crystal	symmetry	functional	magnetic moment per atom [μB/atom]
Cs2SnI2Cl2	I4/mmm	r2SCAN	0.00
NbMo2CoB3	Cmcm	r2SCAN	0.10
MnPtAl	P63/mmc	PBE	0.00
KMnCl4	R-3	PBE	0.67